First-principles data

Crystal, Space group, Method, Energy difference ΔE with respect to the Pna21 phase [meV/atom]
alpha-quartz SiO2, P3221, MACE-MPA-0 (machine-learned potential), 10.10